Compound, System, Theory, Result
first transition state in the aqueous cleavage of the Si-H bond of SiH2(NH2)-H (a cluster model of hydrogen-rich nitride or polysilazane) by HF2⁻, "3 further explicit waters, etchant at 1 mol/L, associative path; at this point: Si-F forms", B3LYP-D4/C-PCM, length of the Si–H bond to the leaving group 1.503 angstrom; modulus of the imaginary frequency ωi 99 cm-1; silicon–fluorine separation along the forming bond 2.232 angstrom; entering group–reaction centre–leaving group angle 176 degrees
second transition state in the aqueous oxidation of the Si-H bond of Si(OSiH3)(SiH3)2-H (a cluster model of silicon's native oxide) by H2O2 with HF, "3 further explicit waters, etchant at 1 mol/L, its parts already together, multistep oxidation; at this point: H-O forms, Si-H breaks, O-O breaks and H transfer", B3LYP-D4/C-PCM, length of the Si–H bond to the leaving group 1.611 angstrom; modulus of the imaginary frequency ωi 693 cm-1
the reactant complex of the gas-phase insertion SiH(N(CH3)2)3 + SiF2 → CH3N(CH3)Si(N(CH3)2)(SiHF2)N(CH3)CH3, singlet, ωB97X-D3(BJ), distance between the Si and H atoms whose bond is broken in the reaction 1.48 angstrom; Mayer bond order of the Si–H bond broken in the reaction 0.99; interatomic distance for the Si-Si bond made in the reaction 3.09 angstrom; MBO(Si–Si) for the bond made in the reaction 0.03; Si-H bond distance (bond that forms during the reaction) 3.61 angstrom; MBO(Si–H) for the bond formed during the reaction 0.00
the gas-phase ligand exchange SiHCl(CH3)2 + SiH4 → SiH2ClCH3 + SiH3CH3, -, ωB97X-D3(BJ), newly formed Si–H bond distance in product 1 1.48 angstrom; first-product Mayer bond order for the newly created Si–H bond 0.95; Hirshfeld atomic charge of silicon in product 1 0.35 e; length of the newly formed Si–C bond in the second product 1.87 angstrom; MBO of the newly formed Si–C bond in product 2 1.10; Hirshfeld (stockholder) charge on the second product's Si atom 0.31 e
intermediate in the aqueous oxidation of the Si-H bond of Si(GeH3)(SiH3)2-H (a cluster model of SiGe) by H2O2, "3 further explicit waters, etchant at 1 mol/L, multistep oxidation; at this point: adduct", B3LYP-D4/C-PCM, length of the Si–H bond to the leaving group 1.493 angstrom; new-bond length d(Si–O) 1.946 angstrom; entering group–reaction centre–leaving group bond angle 88 degrees
transition state of the gas-phase protolysis SiH(N(CH3)2)3 + HI → SiI(N(CH3)2)3 + H2, singlet path, ωB97X-D3(BJ), r(Si–H) for the bond being broken 1.73 angstrom; Si-H Mayer bond order (breaking bond) 0.25; r(H–I) for the bond being broken 2.10 angstrom; H-I Mayer bond order (breaking bond) 0.28; interatomic distance R(Si-I) of the incipient bond 3.19 angstrom; MBO of the forming Si–I bond 0.37
third intermediate in the aqueous cleavage of the Si-H bond of SiH2(NH2)-H (a cluster model of hydrogen-rich nitride or polysilazane) by HF2⁻, "3 further explicit waters, etchant at 1 mol/L, associative path; at this point: with the bond broken and a new group on the center", B3LYP-D4/C-PCM, length of the Si–H bond to the leaving group 3.626 angstrom
first intermediate in the aqueous oxidation of the Si-H bond of Si(SiH3)2(OH)-H (a cluster model of silicon) by peracetic acid with HF, "3 further explicit waters, etchant at 1 mol/L, its parts already together, multistep oxidation; at this point: adduct", B3LYP-D4/C-PCM, length of the Si–H bond to the leaving group 1.483 angstrom
the gas-phase protolysis SiHI2OH + H2O → SiI2(OH)2 + H2, -, ωB97X-D3(BJ), "Si–H interatomic distance for the bond that reacts in the first reactant 1.47 angstrom; first-reactant Mayer bond order for the Si–H bond that undergoes reaction 0.94; q(Si) (Hirshfeld, reactant 1) 0.32 e; R_H–O (reacting bond in reactant 2) 0.96 angstrom; Mayer bond index for the H-O bond that reacts in the second reactant 1.00"
second transition state in the aqueous oxidation of the Si-H bond of Si(SiH3)(OH)2-H (a cluster model of silicon) by H2O2 with NH3, "3 further explicit waters, etchant at 1 mol/L, its parts already together, multistep oxidation; at this point: H-O forms, Si-H breaks, O-O breaks and H transfer", B3LYP-D4/C-PCM, length of the Si–H bond to the leaving group 1.623 angstrom; modulus of the imaginary frequency ωi 625 cm-1
exchange reaction SiHCl₂CH₃(g) + Al(CH₃)₃(g) → SiCl₂(CH₃)₂(g) + AlH(CH₃)₂(g), -, ωB97X-D3(BJ), "Si–H interatomic distance for the bond that reacts in the first reactant 1.48 angstrom; first-reactant Mayer bond order for the Si–H bond that undergoes reaction 0.94; q(Si) (Hirshfeld, reactant 1) 0.36 e; R_Al–C (reacting bond in reactant 2) 1.96 angstrom; Mayer bond index for the Al-C bond that reacts in the second reactant 1.05; Al Hirshfeld charge (reactant 2) 0.59 e"
third transition state in the aqueous cleavage of the Si-H bond of SiH(OH)2-H by OH⁻, "3 further explicit waters, etchant at 1 mol/L, associative path; at this point: H transfer", B3LYP-D4/C-PCM, length of the Si–H bond to the leaving group 3.421 angstrom; modulus of the imaginary frequency ωi 1238 cm-1
the intermediate in the aqueous oxidation of the Si-H bond of Si(OSiH3)(SiH3)2-H (a cluster model of silicon's native oxide) by ClO⁻, "3 further explicit waters, etchant at 1 mol/L, multistep oxidation; at this point: adduct", B3LYP-D4/C-PCM, length of the Si–H bond to the leaving group 1.494 angstrom
first transition state in the aqueous oxidation of the Si-H bond of Si(SiH3)F2-H (a cluster model of silicon) by peracetic acid with HF, "3 further explicit waters, etchant at 1 mol/L, its parts already together, multistep oxidation; at this point: Si-O forms and 3 H transfers", B3LYP-D4/C-PCM, length of the Si–H bond to the leaving group 1.476 angstrom; modulus of the imaginary frequency ωi 437 cm-1; silicon–oxygen separation along the forming bond 2.051 angstrom; entering group–reaction centre–leaving group angle 78 degrees
first transition state in the aqueous cleavage of the Si-H bond of SiH2(NH2)-H (a cluster model of hydrogen-rich nitride or polysilazane) by water, "3 further explicit waters, in pure water, associative path; at this point: Si-O forms and 4 H transfers", B3LYP-D4/C-PCM, length of the Si–H bond to the leaving group 1.472 angstrom; modulus of the imaginary frequency ωi 860 cm-1; silicon–oxygen separation along the forming bond 2.087 angstrom; entering group–reaction centre–leaving group angle 83 degrees